Crystal, Space group, Case, lab value, Method, Remark, Result
SrZrGeO5, C2/c, -, -, "derived from HSE06, and from the study of self-trapping (r2SCAN, with the carrier's self-interaction removed), with any spin-orbit correction", -, "calculated band gap, with any spin-orbit shift, less the depth of the self-trapped electron's level 3.48 eV"
FeCoB, P4/mbm, (221) surface, -, r²SCAN, -, surface energy 2.75 J/m²
LiNiVO4, P4122, -, -, "r2SCAN, with faces that a learned potential relaxed and DFT didn't", -, "formation energy of a 5 nm particle, from slabs that a learned potential relaxed and DFT didn't -2.110 eV per atom"
Hf2In, P63/mmc, -, -, r²SCAN, -, bulk modulus 103 GPa
Li2PtAl2, P-3m1, -, -, r²SCAN, -, net moment 0.00 μB per atom
Li2CuI3, Cmc21, -, -, HSE, -, energy of formation -1.03 eV per atom
KY2AgO4, P-3m1, -, -, r²SCAN, or more, hole mass in the heaviest direction 50 mₑ
NaAlO2, P63/mmc, -, -, r²SCAN, -, volume 9.4 Å³ per atom
ZnMoO4, I-4, -, ZnMoO4 (P-1): density = 4.34 g/cm³, r2SCAN+U, -, density 2.50 g/cm³; energy above competing phases 47 meV/atom
ThOs2P2, P4/nmm, -, -, r2SCAN+rVV10, -, shear modulus 98 GPa; Young's modulus 258 GPa
Ni11AuSn4Te8, P63/mmc, -, -, LDA, -, calculated band gap 0.00 eV
Zn3BeO4, Pmn21, (010) surface, -, r²SCAN, -, surface energy 1.15 J/m²